With DFT-PBEsol, we obtain for Au₃Cd₂ (C2/m) (-0.5% uniaxial strain along [010]) a maximum first-shell bond length around cadmium of 3.025 angstrom and a mean lateral strain ε_lat of 0.244 %.
With DFT-PBEsol, we obtain for Cd3MgSn2O8 (Pm) (+1% biaxial strain in the (100) plane) a maximum first-shell bond length around cadmium of 2.566 angstrom and an ε⊥ (normal to the (100) plane) of -0.805 %.
With DFT-PBEsol, we obtain for CdZnSSe (Pmm2) a maximum first-shell bond length around cadmium of 2.610 angstrom.
Calculations on PbCdSn2S4 (C2/m) (-1.5% biaxial strain in the (100) plane) with DFT-PBEsol yield a maximum first-shell bond length around cadmium of 2.753 angstrom and an ε⊥ (normal to the (100) plane) of 1.792 %.
With DFT-PBEsol, we obtain for ordered Cd₀.₅Zn₀.₅O (Pmc2₁) (+2.25% biaxial strain in the (010) plane) a maximum first-shell bond length around cadmium of 2.225 angstrom and an ε⊥ (normal to the (010) plane) of -2.901 %.
With DFT-PBEsol, we obtain for Cd₆ZnSTe₆ (Cm) (-0.5% biaxial strain in the (100) plane) a maximum first-shell bond length around cadmium of 2.819 angstrom and an ε⊥ (normal to the (100) plane) of 0.437 %.
With DFT-PBEsol, we obtain for MgCdZn₆O₈ (Cm) (+1% biaxial strain in the (001) plane) a maximum first-shell bond length around cadmium of 2.171 angstrom and an ε⊥ (normal to the (001) plane) of -1.162 %.
Calculations on NbCd (Pmma) (+0.5% biaxial strain in the (001) plane) with DFT (r2SCAN) yield a maximum first-shell bond length around cadmium of 3.153 angstrom and an ε⊥ (normal to the (001) plane) of -0.397 %.
Calculations on CdZnS2 (Pm) (-0.75% biaxial strain in the (001) plane) with DFT-PBEsol yield a maximum first-shell bond length around cadmium of 2.531 angstrom and an ε⊥ (normal to the (001) plane) of 0.592 %.
Calculations on MgCd₂CoO₄ (Cm) (-3% uniaxial strain along [001]) with DFT-PBEsol yield a maximum first-shell bond length around cadmium of 2.240 angstrom and a mean lateral strain ε_lat of 1.327 %.
Calculations on CdTe₅ (Pmna) (-0.5% uniaxial strain along [010]) with PBE+D3(BJ) yield a maximum first-shell bond length around cadmium of 3.076 angstrom and a mean lateral strain ε_lat of 0.161 %.
Calculations on NaCdSb (Pnma) (+2.4% biaxial strain in the (100) plane) with DFT (r2SCAN) yield a maximum first-shell bond length around cadmium of 2.964 angstrom and an ε⊥ (normal to the (100) plane) of -1.514 %.